{"compound": "Pb2AcFeO6", "space_group": "R3", "method": "r2SCAN+U", "energy of formation [eV per atom]": -1.86}
{"compound": "CsMnFe2Br8", "space_group": "Cm, #8", "method": "r2SCAN+U+rVV10", "energy of formation [eV per atom]": -1.05}
{"compound": "CsNaTiS3", "space_group": "C2/c, #15", "method": "r2SCAN+rVV10", "energy of formation [eV per atom]": -1.58}
{"compound": "LaHfO2N", "space_group": "I212121", "method": "DFT-r2SCAN", "energy of formation [eV per atom]": -3.11}
{"compound": "Ca5Au2Ga2", "space_group": "Cmce, #64", "method": "DFT-r2SCAN", "energy of formation [eV per atom]": -0.59}
{"compound": "HfRuAl3", "space_group": "Pm-3m, #221", "method": "DFT-r2SCAN", "energy of formation [eV per atom]": -0.57}
{"compound": "Sc2Ir3Ga9", "space_group": "Cmcm, #63", "method": "DFT-r2SCAN", "energy of formation [eV per atom]": -0.66}
{"compound": "La4As2TeSe", "space_group": "P2/m, #10", "method": "r2SCAN+rVV10", "energy of formation [eV per atom]": -2.00}
{"compound": "La2Au3ZnSn4", "space_group": "P-4m2, #115", "method": "DFT-r2SCAN", "energy of formation [eV per atom]": -0.63}
{"compound": "α-ThSi2-type lanthanum digermanide", "method": "DFT-r2SCAN", "energy of formation [eV per atom]": -0.75}
{"compound": "Na2UF6", "space_group": "Immm", "method": "r2SCAN+U", "energy of formation [eV per atom]": -3.61}
{"compound": "ZrCuAg", "space_group": "P-6m2, #187", "method": "DFT-r2SCAN", "energy of formation [eV per atom]": -0.06}